Calculated properties

Task: estimate the transition-state theory on RPBE//r2SCAN+rVV10 result for the reaction SiH2Cl* → SiH* + HCl(g) (elimination from an adsorbed fragment; the group's Cl leaves with one of its own H atoms) at the two atoms of one dimer (Ge-SiH2Cl and Ge-H) on otherwise H-terminated Ge(001)-(2×1) (2.56 nm² slab cell) (remark: not checked against measurements).
Answer: log10 of the rate constant in s⁻¹ from the start of the path at 300 °C -9.5, log10 of the rate constant in s⁻¹ from the start of the path at 400 °C -6.1 and log10 of the rate constant in s⁻¹ from the start of the path at 500 °C -3.5

Task: estimate the transition-state theory on rev-vdW-DF2//r2SCAN+rVV10 result for the reaction O-Ru(C5H5)(CO)2* + H2O → O-Ru(OH)(CO)2* + CpH (co-reactant's ligand exchange; following O-H* + RuCpEt(CO)2 → O-Ru(C5H5)(CO)2* + C2H6; the grafted Ru is bonded to one O of the surface) on α-cristobalite SiO2(101) with 4.9 single silanols per nm² (1.63 nm² cell) (remark: r2SCAN+rVV10 missed its lab check on barriers; the products lie above the transition state).
Answer: log10[k(300 °C)/s⁻¹], starting from the adsorbed state 0.1 and log10[k(400 °C)/s⁻¹], starting from the adsorbed state 2.1

Q: What does transition-state theory on r2SCAN+rVV10 give for the reaction O-H* + O-HfCl3* → (O)2HfCl2* + HCl (later ligand exchange; following O-H* + HfCl4 → O-HfCl3* + HCl; the grafted Hf is bonded to two O and one OH of the surface) on hydroxylated monoclinic ZrO₂(001) with 7.5×10¹⁴ cm⁻² bridging OH groups (1.07 nm² slab cell) (remark: this method missed its lab check on barriers; a lower path may exist; the products lie above the transition state; the saddle may be that of another motion)?
A: The log10 of the rate constant in s⁻¹ at 100 °C is -12.4, the log10 of the rate constant in s⁻¹ at 200 °C is -6.9, the log10 of the rate constant in s⁻¹ at 300 °C is -3.3 and the log10 of the rate constant in s⁻¹ at 400 °C is -0.8.

Q: What does transition-state theory on HSE06-D3(BJ)//r2SCAN+rVV10 with a CCSD(T) cluster correction give for the reaction N-SiH2(NEt2)* + NH2 → N-SiH(NEt2)* + NH3 (hydrogen abstraction by a radical; following N-H* + SiH2(NEt2)2 → N-SiH2(NEt2)* + HNEt2; the grafted Si is bonded to one NH of the surface) on β-Si₃N₄(0001) surface with 6.0 NH₂/nm² and 6.0 NH/nm² (periodic cell with a 1.50 nm² cross section) (remark: not checked against measurements)?
A: The base-10 log of the elementary-step rate constant, in s⁻¹, from the adsorbed initial state at 300 °C is 10.0.

Task: estimate the transition-state theory on ωB97M-V//r2SCAN+rVV10 with a CCSD(T) cluster correction result for the reaction GeH3* + H* → GeH2* + H2(g) (elimination from an adsorbed fragment; the group's H leaves with the other site's H) at neighbouring atoms of two dimers in one row (Si-GeH3 and Si-H) on otherwise H-terminated Si(001)-(2×1) (2.36 nm² slab cell) (remark: not checked against measurements).
Answer: log10 of the rate constant in s⁻¹ at 400 °C -10.2, log10 of the rate constant in s⁻¹ at 600 °C -4.9, log10 of the rate constant in s⁻¹ at 800 °C -1.5 and log10 of the rate constant in s⁻¹ at 1000 °C 0.8

Task: estimate the transition-state theory on r2SCAN+rVV10 result for the etch step (*GeH)(*Si)2SiF + HF(g) + H2O(g) → (*Si)2SiF2 + *GeH2 + H2O(g) (HF breaking the Si-Ge dimer bond, with H2O as the proton's relay) on hydrogen-passivated Si₀.₅Ge₀.₅(100)-2×1 surface with a single H bonded to every dimer atom (central Si, starting bonds to F/Si/Si/Ge = 1.62/2.35/2.36/2.46 Å, dissociation of the 2.46 Å bond, 1.22 nm² per cell) (remark: this method missed its lab check on barriers; one random arrangement of the alloy).
Answer: log base 10 of the per-second reaction rate constant of the adsorbed species at 25 °C -1.2, log base 10 of the per-second reaction rate constant of the adsorbed species at 250 °C 3.9 and log base 10 of the per-second reaction rate constant of the adsorbed species at 600 °C 6.6

Task: estimate the transition-state theory on rev-vdW-DF2//r2SCAN+rVV10 result for the reaction N-H* + ZnEt2 → N-ZnEt* + C2H6 (first ligand exchange) on AlN(101̄0), outermost Al atoms each bonded to one NH₂, outermost N atoms each bonded to one H (0.93 nm² slab cell) (remark: r2SCAN+rVV10 missed its lab check on barriers).
Answer: log10[k(100 °C)/s⁻¹], starting from the adsorbed state 4.2, log10[k(200 °C)/s⁻¹], starting from the adsorbed state 5.9, log10[k(300 °C)/s⁻¹], starting from the adsorbed state 7.0 and log10[k(400 °C)/s⁻¹], starting from the adsorbed state 7.8

Task: estimate the transition-state theory on RPBE//r2SCAN+rVV10 result for the reaction PH3(g) → PH2* + H* (dissociative adsorption; PH2 goes to the Si atom and H to the Sn atom) at the two atoms of one dimer (bare Si and bare Sn) on clean Si(001)-(2×1) surface (2.36 nm² slab cell) (remark: r2SCAN+rVV10 missed its lab check on barriers).
Answer: log10[k(800 °C)/s⁻¹], starting from the adsorbed state 7.8 and log10[k(1000 °C)/s⁻¹], starting from the adsorbed state 8.5

Q: What does transition-state theory on r2SCAN+rVV10 give for the reaction Al (adatom) + Ga (top layer) → Al (top layer) + Ga (adatom) (an adatom's exchange into the top layer) on adsorbate-free GaAs(110) (1.35 nm² slab cell) (remark: not checked against measurements)?
A: The log10 of the rate constant in s⁻¹ at 400 °C is 6.4, the log10 of the rate constant in s⁻¹ at 550 °C is 7.6 and the log10 of the rate constant in s⁻¹ at 700 °C is 8.4.

Task: estimate the transition-state theory on r2SCAN+rVV10 result for the etch step HF(g) → F (on 1 Hf) + H (on 1 O) (HF splitting its H-F bond, starting over Hf and O) on amorphous HfO2 with 6.7 OH per nm² (1.19 nm² cell) (remark: not checked against measurements; one patch of a glass that a learned potential made).
Answer: log10 of the kinetic constant in s⁻¹ for the adsorbed molecule passing over the barrier at 25 °C 9.7, log10 of the kinetic constant in s⁻¹ for the adsorbed molecule passing over the barrier at 250 °C 10.8 and log10 of the kinetic constant in s⁻¹ for the adsorbed molecule passing over the barrier at 600 °C 11.4

Task: estimate the transition-state theory on r2SCAN+rVV10 result for the reaction O-Ti(NMe2)3* + H2O → O-Ti(NMe2)2(OH)* + HNMe2 (co-reactant's ligand exchange; following O-H* + Ti(NMe2)4 → O-Ti(NMe2)3* + HNMe2; the grafted Ti is bonded to one O of the surface) on anatase TiO₂(001) with a terminal hydroxyl coverage of 4.7 OH/nm² (1.28 nm² slab cell) (remark: this method missed its lab check on barriers; a barrierless path may exist; a higher saddle may lie on the way; a lower path may exist).
Answer: log10[k(300 °C)/s⁻¹], starting from the adsorbed state 6.7 and log10[k(400 °C)/s⁻¹], starting from the adsorbed state 7.6

Task: estimate the transition-state theory on rev-vdW-DF2//r2SCAN+rVV10 result for the reaction O-H* + ZrCl4 → O-ZrCl3* + HCl (first ligand exchange) on hydroxylated wurtzite ZnO(10-10), with 3.0 terminal OH, 3.0 bridging OH and 3.0 H2O per nm² (1.34 nm² cell) (remark: r2SCAN+rVV10 missed its lab check on barriers; other bonds change too; the saddle may be that of another motion).
Answer: log10[k(100 °C)/s⁻¹], starting from the adsorbed state -2.5, log10[k(200 °C)/s⁻¹], starting from the adsorbed state 0.5, log10[k(300 °C)/s⁻¹], starting from the adsorbed state 2.5 and log10[k(400 °C)/s⁻¹], starting from the adsorbed state 3.9

Task: estimate the transition-state theory on RPBE//r2SCAN+rVV10 result for the reaction H* + H* → H2(g) (recombinative desorption) at two neighbouring top atoms (Ga-H and Ga-H) on H-covered GaN(0001), strained by −3.0% in its plane (3/4 ML H, 0.99 nm² supercell) (remark: r2SCAN+rVV10 missed its lab check on barriers).
Answer: log10 of the rate constant in s⁻¹ at 700 °C 2.0, log10 of the rate constant in s⁻¹ at 900 °C 4.2 and log10 of the rate constant in s⁻¹ at 1100 °C 5.7

Task: estimate the transition-state theory on RPBE//r2SCAN+rVV10 result for the reaction SiMe3* → SiMe2* + Me* (further dissociation; following SiMe3(NMe2) → SiMe3* + NMe2*; the grafted Si is bonded to one Ir of the surface) on uncovered Ir(111) surface (1.02 nm² slab cell) (remark: not checked against measurements).
Answer: log10 of the rate constant in s⁻¹ from the start of the path at 100 °C 3.7, log10 of the rate constant in s⁻¹ from the start of the path at 200 °C 5.5, log10 of the rate constant in s⁻¹ from the start of the path at 300 °C 6.6 and log10 of the rate constant in s⁻¹ from the start of the path at 400 °C 7.5

Task: estimate the transition-state theory on HSE06-D3(BJ)//r2SCAN+rVV10 result for the reaction SiH3CH3(g) → SiH2CH3* + H* (dissociative adsorption; SiH2CH3 goes to the C atom and H to the Si atom) at the two atoms of one dimer (bare Si and bare C) on clean Si(001)-(2×1) surface (2.36 nm² slab cell) (remark: r2SCAN+rVV10 missed its lab check on barriers).
Answer: log10[k(1000 °C)/s⁻¹], starting from the adsorbed state 11.6

Task: estimate the transition-state theory on HSE06-D3(BJ)//r2SCAN+rVV10 result for the reaction H* + H* → H2(g) (recombinative desorption) at neighbouring atoms of two dimers in one row (Si-H and Ge-H) on otherwise clean 2×1 surface of fully strained Si₀.₇₅Ge₀.₂₅(001) on Si, in-plane strain −1.0% (2.36 nm² slab cell) (remark: r2SCAN+rVV10 missed its lab check on barriers; one random arrangement of the alloy).
Answer: log10 of the rate constant in s⁻¹ at 400 °C 1.3, log10 of the rate constant in s⁻¹ at 600 °C 4.0, log10 of the rate constant in s⁻¹ at 800 °C 5.8 and log10 of the rate constant in s⁻¹ at 1000 °C 7.0

Q: What does transition-state theory on rev-vdW-DF2//r2SCAN+rVV10 give for the reaction N2H4 → NHNH2* + H* (dissociative adsorption) on bare Mo(110) (1.12 nm² cell) (remark: r2SCAN+rVV10 missed its lab check on barriers)?
A: The log10[k(100 °C)/s⁻¹], starting from the adsorbed state is 7.2, the log10[k(200 °C)/s⁻¹], starting from the adsorbed state is 8.4, the log10[k(300 °C)/s⁻¹], starting from the adsorbed state is 9.1 and the log10[k(400 °C)/s⁻¹], starting from the adsorbed state is 9.7.

Q: What does transition-state theory on RPBE//r2SCAN+rVV10 give for the reaction O-GaEt2* + H2O → O-GaEt(OH)* + C2H6 (co-reactant's ligand exchange; following O-H* + GaEt3 → O-GaEt2* + C2H6; the grafted Ga is bonded to two O of the surface) on amorphous InGaZnO₄ with 6.9 OH groups per square nanometer (1.16 nm² slab cell) (remark: r2SCAN+rVV10 missed its lab check on barriers; a lower path may exist; one patch of a glass that a learned potential made; other bonds change too)?
A: The log10[k(100 °C)/s⁻¹], starting from the adsorbed state is -2.1.